DFT results

Task: estimate the r²SCAN+rVV10 with HSE06 band edges result for RbBr(100) [Fm-3m] on WSe2(0001) [P63/mmc].
Answer: band offset VBM(film) − VBM(substrate) -1.40 eV and band offset CBM(film) − CBM(substrate) 2.54 eV

Task: estimate the r²SCAN+rVV10 with HSE06 band edges result for BaO2H2(001) [P21/c] on GaN(10-10) [P63mc].
Answer: band offset VBM(film) − VBM(substrate) -1.77 eV and band offset CBM(film) − CBM(substrate) 1.51 eV

Q: What does r²SCAN+rVV10 with HSE06 band edges give for SnO2(110) [P42/mnm] on Sc2O2S(0001) [P63/mmc]?
A: The band offset VBM(film) − VBM(substrate) is -2.74 eV and the band offset CBM(film) − CBM(substrate) is -3.13 eV.

Task: estimate the r²SCAN+rVV10 with HSE06 band edges result for ZnCO3(10-14) [R-3c] on CaMgC2O6(10-14) [R-3].
Answer: band offset VBM(film) − VBM(substrate) 0.723 eV and band offset CBM(film) − CBM(substrate) -0.635 eV

Task: estimate the r²SCAN+rVV10 with HSE06 band edges result for Lu2Ti2O7(100) [Fd-3m] on TaON(100) [P21/c].
Answer: band offset VBM(film) − VBM(substrate) 0.113 eV and band offset CBM(film) − CBM(substrate) 1.31 eV

Q: What does r²SCAN+rVV10 with HSE06 band edges give for Rb2S3(010) [Cmc21] on Na3AgO2(001) [Ibam]?
A: The band offset VBM(film) − VBM(substrate) is -1.09 eV and the band offset CBM(film) − CBM(substrate) is -0.986 eV.

Task: estimate the r²SCAN+rVV10 with HSE06 band edges result for AlAs(100) [F-43m] on SrS2(112) [I4/mcm].
Answer: band offset VBM(film) − VBM(substrate) 0.376 eV and band offset CBM(film) − CBM(substrate) -0.0198 eV

Task: estimate the r²SCAN+rVV10 with HSE06 band edges result for MgF2(110) [P42/mnm] on PbTiO3(100) [P4mm].
Answer: band offset VBM(film) − VBM(substrate) -4.03 eV and band offset CBM(film) − CBM(substrate) 2.75 eV

Q: What does r²SCAN+rVV10 with HSE06 band edges give for ZnSiO3(100) [C2/c] on SrGeTeO6(11-20) [P312], lattice match 2?
A: The band offset VBM(film) − VBM(substrate) is 0.791 eV and the band offset CBM(film) − CBM(substrate) is 1.09 eV.

Task: estimate the r²SCAN+rVV10 with HSE06 band edges result for LaSeF(10-12) [P63/mmc] on AgGaSe2(110) [I-42d].
Answer: band offset VBM(film) − VBM(substrate) -0.715 eV and band offset CBM(film) − CBM(substrate) 0.345 eV

Task: estimate the r²SCAN+rVV10 with HSE06 band edges result for RbLaO2(10-14) [R-3m] on Pr2O2S(01-11) [P-3m1] (remark: 4f levels left out).
Answer: band offset VBM(film) − VBM(substrate) -0.544 eV and band offset CBM(film) − CBM(substrate) 0.326 eV

Task: estimate the r²SCAN+rVV10 with HSE06 band edges result for RbCaF3(100) [Pm-3m] on BaSnO3(100) [Pm-3m].
Answer: band offset VBM(film) − VBM(substrate) -2.39 eV and band offset CBM(film) − CBM(substrate) 3.74 eV

Q: What does r²SCAN+rVV10 with HSE06 band edges give for NaTmS2(10-14) [R-3m] on SrZnF4(001) [I41/a] (remark: 4f levels left out)?
A: The band offset VBM(film) − VBM(substrate) is 3.74 eV and the band offset CBM(film) − CBM(substrate) is -0.749 eV.

Q: What does r²SCAN+rVV10 with HSE06 band edges give for F-43m TmNiSb(110) on Fd-3m Si(110) (remark: 4f levels left out)?
A: The band offset VBM(film) − VBM(substrate) is 0.324 eV and the band offset CBM(film) − CBM(substrate) is -0.409 eV.

Q: What does r²SCAN+rVV10 with HSE06 band edges give for Ba2ZrO4(001) [I4/mmm] on SrZrO3(100) [Pm-3m]?
A: The band offset VBM(film) − VBM(substrate) is -0.0605 eV and the band offset CBM(film) − CBM(substrate) is -0.299 eV.

Task: estimate the r²SCAN+rVV10 with HSE06 band edges result for HfS2(0001) [P-3m1] on SrSiO3(10-1) [C2/c].
Answer: band offset VBM(film) − VBM(substrate) 2.41 eV and band offset CBM(film) − CBM(substrate) -2.20 eV

Q: What does r²SCAN+rVV10 with HSE06 band edges give for Fm-3m PbS(100) on I41/amd NbBO4(110)?
A: The band offset VBM(film) − VBM(substrate) is 4.05 eV and the band offset CBM(film) − CBM(substrate) is 0.194 eV.

Q: What does r²SCAN+rVV10 with HSE06 band edges give for SrWO4(112) [I41/a] on SrH2(100) [Pnma]?
A: The band offset VBM(film) − VBM(substrate) is -2.64 eV and the band offset CBM(film) − CBM(substrate) is -0.901 eV.

Q: What does r²SCAN+rVV10 with HSE06 band edges give for SrTe(100) [Fm-3m] on CdTe(110) [F-43m], lattice match 2?
A: The band offset VBM(film) − VBM(substrate) is 0.0492 eV and the band offset CBM(film) − CBM(substrate) is 0.956 eV.

Q: What does r²SCAN+rVV10 with HSE06 band edges give for Sr2Ge(001) [Pnma] on Cu2HgGeS4(110) [I-42m]?
A: The band offset VBM(film) − VBM(substrate) is 0.370 eV and the band offset CBM(film) − CBM(substrate) is 0.0707 eV.

Q: What does r²SCAN+rVV10 with HSE06 band edges give for Fm-3m Li2Te(110) on I-42d CuInSe2(110)?
A: The band offset VBM(film) − VBM(substrate) is -0.528 eV and the band offset CBM(film) − CBM(substrate) is 1.65 eV.

Q: What does r²SCAN+rVV10 with HSE06 band edges give for CuGaSe2(110) [I-42d] on NaTmS2(10-14) [R-3m], lattice match 2 (remark: 4f levels left out)?
A: The band offset VBM(film) − VBM(substrate) is 1.71 eV and the band offset CBM(film) − CBM(substrate) is -0.0886 eV.

Task: estimate the r²SCAN+rVV10 with HSE06 band edges result for OsAl2(001) [I4/mmm] on NaF(100) [Fm-3m], lattice match 2.
Answer: band offset VBM(film) − VBM(substrate) 7.02 eV and band offset CBM(film) − CBM(substrate) -0.784 eV

Task: estimate the r²SCAN+rVV10 with HSE06 band edges result for Mg2Ge(110) [Fm-3m] on SrBi2O4(100) [C2/m].
Answer: band offset VBM(film) − VBM(substrate) 3.83 eV and band offset CBM(film) − CBM(substrate) 0.717 eV

Q: What does r²SCAN+rVV10 with HSE06 band edges give for SrHBr(001) [P4/nmm] on InP(110) [F-43m], lattice match 2?
A: The band offset VBM(film) − VBM(substrate) is -1.41 eV and the band offset CBM(film) − CBM(substrate) is 1.98 eV.

Q: What does r²SCAN+rVV10 with HSE06 band edges give for PtO2(100) [Pnnm] on MoTe2(0001) [P63/mmc], lattice match 2?
A: The band offset VBM(film) − VBM(substrate) is -0.806 eV and the band offset CBM(film) − CBM(substrate) is 0.0984 eV.

Task: estimate the r²SCAN+rVV10 with HSE06 band edges result for LaLuO3(100) [Pnma] on BaTiO3(110) [P4mm].
Answer: band offset VBM(film) − VBM(substrate) -0.278 eV and band offset CBM(film) − CBM(substrate) 2.99 eV

Task: estimate the r²SCAN+rVV10 with HSE06 band edges result for HfSe2(0001) [P-3m1] on KDyS2(10-14) [R-3m] (remark: 4f levels left out).
Answer: band offset VBM(film) − VBM(substrate) -0.0351 eV and band offset CBM(film) − CBM(substrate) -2.20 eV

Task: estimate the r²SCAN+rVV10 with HSE06 band edges result for CeO2(110) [Fm-3m] on Cu3NbS4(110) [P-43m].
Answer: band offset VBM(film) − VBM(substrate) -2.07 eV and band offset CBM(film) − CBM(substrate) -1.17 eV

Q: What does r²SCAN+rVV10 with HSE06 band edges give for Ag2BaSnS4(001) [I222] on CaWO4(112) [I41/a]?
A: The band offset VBM(film) − VBM(substrate) is 3.70 eV and the band offset CBM(film) − CBM(substrate) is -0.556 eV.

Q: What does r²SCAN+rVV10 with HSE06 band edges give for ZnSe(110) [F-43m] on ScVO4(101) [I41/amd]?
A: The band offset VBM(film) − VBM(substrate) is 2.50 eV and the band offset CBM(film) − CBM(substrate) is 0.703 eV.

Task: estimate the r²SCAN+rVV10 with HSE06 band edges result for Ho2O2Se(0001) [P-3m1] on WSe2(0001) [P63/mmc] (remark: 4f levels left out).
Answer: band offset VBM(film) − VBM(substrate) 0.402 eV and band offset CBM(film) − CBM(substrate) 1.95 eV